Compound, Symmetry, Theory, Remark, Excess enthalpy over a mechanical mixture of P4/mmm MnFeAl4 and P4/mmm MnCoAl4 [meV per atom]
Mn2FeCoAl8, I4/mmm, DFT-LDA, doubtful: it includes the strain energy of another functional's geometry, 5.806